DFT results

According to r²SCAN+rVV10, HCOOH adsorbed at a hydroxylated wurtzite ZnO(0001) surface bearing 5.6 OH in bridging sites per nm² (coverage 0.92 per nm², reacted: split into OH (on Zn) and CHO (on O and Zn), 1 C-O bond opened) (remark: not checked against measurements; the slab has an unscreened polarization field; other products may be lower) has a reactive adsorption energy E_ads vs. gas-phase adsorbate (more negative = stronger binding) of -2.20 eV. According to TASK, interstitial H near the interface of SiO2 on the polar faces of GaN (1.8 Å into the amorphous SiO2 from interface 1, the Ga face, (0001), of GaN against SiO2, bonded to 1 O at charge +1, bonded to 1 Si at charge -1) (remark: one site in one model; a metastable level in HSE06; includes a wider rearrangement of the stack; the H stays a proton, with its electrons on the stack's own atoms; the same calculation in HSE06 missed its lab check) has a (0/-1) charge transition level above the VBM of GaN of 0.90 eV. According to r²SCAN ΔSCF on r²SCAN+rVV10 geometries, a C atom (bonded to 3 H and Al; one of 2 alike) of intact adsorbed AlHMe2 on Si(100)-(2×1), with one Cl on each dimer atom (coverage 0.85 per nm²) (remark: not checked against measurements; at best metastable, as a reacted form is lower) has a core-level C 1s binding-energy shift (relative to C bonded to 3 H and Al in gaseous AlHMe2) of -1.54 eV, an initial-state part of the C 1s shift (relative to C bonded to 3 H and Al in gaseous AlHMe2) of -0.07 eV and a final-state (screening) part of the C 1s shift (relative to C bonded to 3 H and Al in gaseous AlHMe2) of -1.47 eV. According to r²SCAN ΔSCF on r²SCAN+rVV10 geometries, an I atom (bonded to Si) of intact adsorbed SiH2I2 on hydroxylated (-111) surface of monoclinic ZrO2 with 4.5 bridging OH groups per nm² (coverage 0.75 per nm²) (remark: not checked against measurements; at best metastable, as a reacted form is lower; a bond of the surface opens) has an I 3d5/2 BE shift (reference: I attached to Si in SiH2I2 vapor) of -3.37 eV, an initial-state component of the I 3d5/2 binding energy shift with respect to I bound to Si in gaseous SiH2I2 of -2.09 eV and a screening contribution to the I 3d5/2 binding energy shift with respect to I bound to Si in gaseous SiH2I2 of -1.28 eV. At the r²SCAN ΔSCF on HSE06 geometries level, a Zn atom (bonded to 3 O at 1.83 to 2.08 Å and 1 N at 2.02 Å; bonded to the added N; 0.2 Å into the amorphous InGaZnO4 from the interface) at N on O's site with added H (charge 0; 0.7 Å into the amorphous InGaZnO4 from the interface) in a stack of amorphous Al2O3 on amorphous InGaZnO4 (remark: atoms' shifts narrowly missed their lab check; one small model of the interface; includes a wider rearrangement of the stack) shows a Zn 2p core-electron binding energy shift (ΔCEBE), zeroed at the interior average of the amorphous InGaZnO4 film without the defect of 0.12 eV. According to r²SCAN+rVV10, an ordinary Si–O bond near the interface between the SiO2 film and the polar surfaces of 4H-SiC (model no. 3) (0.2 Å into the amorphous SiO2 from interface 1, the Si face, (0001), of 4H-SiC against SiO2, total charge 0, reaction: Si-O + H2O → Si-OH + H-O) (remark: one path at one site in one model; a route with other bond changes is lower; HSE06 and r2SCAN have different tops; not checked against measurements) has an activation energy of the forward reaction of 1.89 eV and a reverse barrier of 2.05 eV. According to optB88-vdW//rev-vdW-DF2, SiH3 adsorbed on Si-terminated IrSi(011) (axes b < a < c) precovered with 4.4 PF3 per nm² (1.57 nm² cell) (remark: the same calculation in rev-vdW-DF2 missed its lab check on clean surfaces; an adsorbed state may be short-lived) has a reaction energy of formation from gaseous SiH4 and gaseous H2 of -0.43 eV and an adsorption energy difference from the bare surface (positive if weaker) of 0.84 eV. According to hybrid DFT (HSE06), Al on Ga's site next to Fe on Ga's site in beta-Ga2O3 [C2/m] (charge +1, spin 2, on the Ga site with 6 O at a mean 2.00 Å and the Ga site with 6 O at a mean 2.00 Å, about C1 symmetry, nucleus: O with 1 Fe at 1.89 Å and 3 Ga at 1.91 to 2.18 Å, 1.89 Å from the atom with the most spin) (remark: the ground state is unsure) has a spin-up minus spin-down p occupation in the atom's PAW sphere of -0.050 electrons. According to r²SCAN+rVV10, hexagonal WS2 [P63/mmc] (2H polytype, in tension along [0001], other stresses relaxed) has a d(W–S) of the most stretched bond at tensile strain ε = 10% of 2.408 Å and a d(W–S) of the most stretched bond at tensile strain ε = 12.5% of 2.407 Å. According to ωB97X-D3(BJ), the reactant complex of the gas-phase protolysis TaH2Cp2I + HI → TaHCp2I2 + H2 (singlet) has a ΔS with respect to the free reactants at 298 K and 1 bar of -123.1 J/(mol K), a r(I–H) for the extra bond linking the two reactants of 2.46 Å, a Mayer bond order (MBO) of the additional I–H bond linking the reactants of 0.12 and a q_Hirshfeld (first reactant fragment) of 0.09 e. According to rev-vdW-DF2 on r²SCAN+rVV10 geometries, one N atom on free-standing monolayer h-BN with a six-atom hole (one ring) (where it lands) has a net spin moment of 1 μB. At the rev-vdW-DF2 level, the reaction MoCp(CO)2(NO)* → Mo(CO)2(NO)* + (Cp)* on Mo(110) precovered with 4.6 NH per nm² (1.75 nm² cell) (remark: this method missed its lab check on clean surfaces' barriers; the barrier may be far too high, as the path may not begin at the reactant's lowest pose; DFT didn't follow the whole path) shows an apparent activation energy relative to the gas-phase reactant of -2.79 eV. At the TASK level, O_As point defect close to the Al2O3/In0.5Ga0.5As(001) interface, As-terminated on the In0.5Ga0.5As side (9.4 Å into the In0.5Ga0.5As from interface 2, the lower As-terminated (001) face of In0.5Ga0.5As against Al2O3, at a site bonded to 2 Ga + 2 In) (remark: one site in one model; a metastable level in HSE06; the same calculation in HSE06 missed its lab check) shows a (+1/0) charge transition level above the VBM of In0.5Ga0.5As of 0.80 eV and a (0/-1) charge transition level above the VBM of In0.5Ga0.5As of 0.42 eV. According to rev-vdW-DF2, the band of the Mo-O stretch of O bonded to Mo and Si (mixed with the Si-O stretch of O bonded to Mo and Si; one mode per cell) at the reacting site after the step O-MoCl4* + AlMe3 → O-MoMeCl3* + AlMe2Cl (earlier: MoCl5 binds at O-H and loses Cl as HCl) on low-cristobalite SiO2(101) (single-silanol coverage: 4.9 nm⁻²) (1.6 nm² cell) (remark: the product may have lower forms) has an average bond length for the stretching mode of 1.808 Å. At the LAK on r²SCAN geometries level, an O atom (bonded to 2 In and 2 Zn; to 1 In and 2 Zn without the defect; 3.76 Å from the defect) at an O vacancy (charge 0; the missing O was bonded to 4 Zn; nearest metals Zn at 1.2 Å, Zn at 1.5 Å, Zn at 2.6 Å, Zn at 3.0 Å and Zn at 3.0 Å) in amorphous ternary oxide containing indium and zinc in a mole ratio of 1 to 3 (remark: such values missed their lab check; a learned potential made the glass; it may ionize in a larger cell; includes a lasting rearrangement of the glass) shows a C_Q(¹⁷O) of -0.89 MHz. At the HSE06 (partly with r²SCAN force constants) + T-matrix and Boltzmann transport level, the point defect Sr_In in InP (charge -1, no free-carrier scattering, 1e20 defects/cm³) (remark: the same calculation in r2SCAN missed its lab check on dopants that give free carriers) shows a ⟨τ_ph-def⁻¹⟩ at 0.5 THz (mass difference only) of 0.0026 ns⁻¹, a ⟨τ_ph-def⁻¹⟩ at 1 THz (mass difference only) of 0.053 ns⁻¹, a ⟨τ_ph-def⁻¹⟩ at 1.5 THz (mass difference only) of 0.47 ns⁻¹, a ⟨τ_ph-def⁻¹⟩ at 2 THz (mass difference only) of 3.7 ns⁻¹ and a ⟨τ_ph-def⁻¹⟩ at 3 THz (mass difference only) of 14 ns⁻¹.